Simulation summary

wurtzite gallium mononitride [P6₃mc, hexagonal], N-site vacancy, charge +2, spin 1/2, about C3v symmetry, nucleus: Ga with 4 N at 1.94 to 1.95 Å, 3.25 Å from the atom with the most spin / PBEsol on HSE06 geometries (remark: this charge is never the stable one) / CQ(⁶⁹Ga): -4.38 MHz / atomic spin population (Voronoi partitioning): 0.004 electrons